Computed values

formula; space group; case; theory; theoretical largest gap near E_F [eV]; theoretical energy gap between occupied and unoccupied states [eV]; expt.
Fr2RbBiF6; #225; neutral antisite Rb on the Fr sublattice (Rb_Fr), 40 atoms/cell; HSE06; 5.998; 5.998; -
SrCa2WN4; #31; -; r2SCAN-L; 2.852; 2.852; -
BaTiO3; Pm; Ge substituting for O (next to 1 Ti), 1 in 18; r2SCANh; 1.582; 1.230; undoped BaTiO3 (perovskite, P4mm): band gap 3.3 eV (approximate)
Hf3ZrO8; #121; Bi substitutional on Zr (Bi_Zr), on 1 of 5 sublattice sites; HLE16; 3.067; 0.415; -